First-principles data

PBEsol+DMFT predicts that the (110) surface of Fe6PtPdNi2 in P4mm (3.7 Å film) has a largest long-lived d-shell local moment in the paramagnetic state of 2.865 μB and a largest instantaneous d-shell moment m_inst of 2.970 μB.
PBEsol+DMFT gives a Fe2CoNi3(11-20) slab in P-3m1, No. 164 (d_slab = 3.7 Å) a largest long-lived d-shell local moment in the paramagnetic state of 2.700 μB and a largest instantaneous d-shell moment m_inst of 2.866 μB.
PBEsol+DMFT predicts that cobalt monogermanide (CoGe) in R-3m, No. 166 has a largest long-lived d-shell local moment in the paramagnetic state of 0.367 μB, a largest instantaneous d-shell moment m_inst of 1.387 μB and a m*/m_band of 1.598.
PBEsol+DMFT gives ScCoRhSn in Pmmm a largest long-lived d-shell local moment in the paramagnetic state of 0.475 μB and a largest instantaneous d-shell moment m_inst of 1.446 μB.
PBEsol+DMFT predicts that ScV2B6 in P6/mmm, No. 191 has a largest long-lived d-shell local moment in the paramagnetic state of 0.163 μB, a largest instantaneous d-shell moment m_inst of 1.781 μB and a m*/m_band of 1.198.
PBEsol+DMFT gives YNb2Ge2 in Fmmm a largest long-lived d-shell local moment in the paramagnetic state of 0.067 μB, a largest instantaneous d-shell moment m_inst of 1.713 μB and a m*/m_band of 1.068.
PBEsol+DMFT predicts that a neutral missing Au atom in Mn2AuC in P63/mmc, No. 194 (cell size N_atoms = 32) has a largest long-lived d-shell local moment in the paramagnetic state of 2.726 μB and a largest instantaneous d-shell moment m_inst of 3.097 μB.
PBEsol+DMFT predicts that a Ti2Pt3Zn2(0001) slab in R-3m, No. 166 (d_slab = 6.6 Å) has a largest long-lived d-shell local moment in the paramagnetic state of 0.127 μB, a largest instantaneous d-shell moment m_inst of 1.598 μB and a m*/m_band of 1.105.
PBEsol+DMFT predicts that S replacing O (next to 1 Fe) in K2NaFeO3 in Cmme, No. 67 (substitution level 1/12) has a largest long-lived d-shell local moment in the paramagnetic state of 4.653 μB and a largest instantaneous d-shell moment m_inst of 4.685 μB.
PBEsol+DMFT predicts that Cr replacing Fe in Mn3FeP2 in Pm, No. 6 (substitution level 1/4) has a largest long-lived d-shell local moment in the paramagnetic state of 3.056 μB and a largest instantaneous d-shell moment m_inst of 3.324 μB.
PBEsol+DMFT gives HfNbTi2O8 in C222, No. 21 a largest long-lived d-shell local moment in the paramagnetic state of 0.190 μB and a largest instantaneous d-shell moment m_inst of 1.179 μB.
PBEsol+DMFT gives a neutral missing Ga atom in Ni9Ga2As in P4/mmm, No. 123 (cell size N_atoms = 48) a largest long-lived d-shell local moment in the paramagnetic state of 0.245 μB and a largest instantaneous d-shell moment m_inst of 1.029 μB.
PBEsol+DMFT gives a neutral Al-on-Ir antisite in IrCo5Al2 in Amm2, No. 38 (cell size N_atoms = 32) a largest long-lived d-shell local moment in the paramagnetic state of 0.714 μB and a largest instantaneous d-shell moment m_inst of 1.557 μB.
PBEsol+DMFT gives molybdenum mononitride (MoN) in Pm-3m, No. 221 a largest long-lived d-shell local moment in the paramagnetic state of 0.068 μB and a largest instantaneous d-shell moment m_inst of 1.703 μB.
PBEsol+DMFT gives a Ni3Fe(110) slab in P4/mmm, No. 123 (d_slab = 3.5 Å) a largest long-lived d-shell local moment in the paramagnetic state of 2.749 μB and a largest instantaneous d-shell moment m_inst of 2.892 μB.
PBEsol+DMFT gives Nb6Fe7 in R-3m, No. 166 a largest long-lived d-shell local moment in the paramagnetic state of 0.675 μB and a largest instantaneous d-shell moment m_inst of 1.915 μB.
PBEsol+DMFT gives YMn2Al5 in I4/mmm, No. 139 a largest long-lived d-shell local moment in the paramagnetic state of 2.690 μB and a largest instantaneous d-shell moment m_inst of 3.062 μB.
PBEsol+DMFT predicts that FePd3Cu in C2/m, No. 12 has a largest long-lived d-shell local moment in the paramagnetic state of 2.810 μB and a largest instantaneous d-shell moment m_inst of 2.959 μB.
PBEsol+DMFT gives Ag substituting for Mn in MnGa2Se4 in I-4 (1 in 5) a largest long-lived d-shell local moment in the paramagnetic state of 4.779 μB and a largest instantaneous d-shell moment m_inst of 4.803 μB.
PBEsol+DMFT gives a (110) film of Co4Cu (around 12 Å thick, {210} surface in the parent cubic setting, substitutional Pt on the outermost Co sites) a largest long-lived d-shell local moment in the paramagnetic state of 1.400 μB, a largest instantaneous d-shell moment m_inst of 1.815 μB and a m*/m_band of 2.704.
PBEsol+DMFT gives RuSn2 in I4/mcm, No. 140 a largest long-lived d-shell local moment in the paramagnetic state of 0.135 μB and a largest instantaneous d-shell moment m_inst of 1.456 μB.
PBEsol+DMFT predicts that the (111) surface of L12 TiAl3 in Pm-3m (4.6 Å film) has a largest long-lived d-shell local moment in the paramagnetic state of 0.408 μB and a largest instantaneous d-shell moment m_inst of 1.691 μB.
PBEsol+DMFT gives Mo replacing Sc (14-fold site) in Sc5Ge3 in Fmmm, No. 69 (substitution level 1/20) a largest long-lived d-shell local moment in the paramagnetic state of 0.121 μB and a largest instantaneous d-shell moment m_inst of 1.685 μB.
PBEsol+DMFT gives a V3Se4(110) slab in C2/m, No. 12 (d_slab = 6.4 Å) (remark: not the ground state) a largest long-lived d-shell local moment in the paramagnetic state of 2.250 μB and a largest instantaneous d-shell moment m_inst of 2.654 μB.
PBEsol+DMFT gives MgNi2O5 in C2221, No. 20 a largest long-lived d-shell local moment in the paramagnetic state of 1.064 μB and a largest instantaneous d-shell moment m_inst of 1.519 μB.
PBEsol+DMFT gives Bi replacing S (site 3 of 4) in ZrVS4 in Pc, No. 7 (substitution level 1/16) a largest long-lived d-shell local moment in the paramagnetic state of 2.036 μB and a largest instantaneous d-shell moment m_inst of 2.442 μB.
PBEsol+DMFT gives Ca2Ni3As4 in P4mm a largest long-lived d-shell local moment in the paramagnetic state of 0.098 μB and a largest instantaneous d-shell moment m_inst of 0.996 μB.
PBEsol+DMFT predicts that Cs2MgMnCl6 in I4/mmm, No. 139 has a largest long-lived d-shell local moment in the paramagnetic state of 4.876 μB and a largest instantaneous d-shell moment m_inst of 4.888 μB.
PBEsol+DMFT gives Fe2ZrO5 in Cmcm, No. 63 a largest long-lived d-shell local moment in the paramagnetic state of 4.717 μB and a largest instantaneous d-shell moment m_inst of 4.742 μB.
PBEsol+DMFT gives ScZrRuCo in P4mm a largest long-lived d-shell local moment in the paramagnetic state of 0.213 μB, a largest instantaneous d-shell moment m_inst of 1.443 μB and a m*/m_band of 1.278.
PBEsol+DMFT predicts that trimanganese silicide (Mn3Si) in Fm-3m, No. 225 has a largest long-lived d-shell local moment in the paramagnetic state of 2.241 μB and a largest instantaneous d-shell moment m_inst of 2.709 μB.
PBEsol+DMFT predicts that a neutral missing Fe atom (site 1 of 4) in Fe13Co3 in P4/mmm, No. 123 (cell size N_atoms = 32) has a largest long-lived d-shell local moment in the paramagnetic state of 2.240 μB and a largest instantaneous d-shell moment m_inst of 2.602 μB.